H diffusion along the coincidence interface of Ru(0001) with two sheets of graphene, surface cell ratio 13:16, relative rotation 13.9°, residual graphene strain -1% / -1% by rev-vdW-DF2 (remark: the same calculation in r2SCAN missed its lab check; an idealized interface) => energy difference between substitutional H and the most stable state of H there 1.01 eV, energy penalty for interstitial occupancy by H relative to its most stable state there 0.00 eV
H diffusion along the coincidence interface of Ru(0001) with N-terminated wurtzite AlN(000-1), periodic interface cell with 4:3 surface cells, 30° between the lattices, AlN strain 0.5% × 0.5% by RPBE (remark: the same calculation in r2SCAN missed its lab check; an idealized interface) => energy difference between substitutional H and the most stable state of H there 0.51 eV, energy penalty for interstitial occupancy by H relative to its most stable state there 0.00 eV
H diffusion in bulk W by PBEsol (remark: the same calculation in r2SCAN missed its lab check) => energy difference between substitutional H and the most stable state of H there 2.12 eV, energy penalty for interstitial occupancy by H relative to its most stable state there 0.00 eV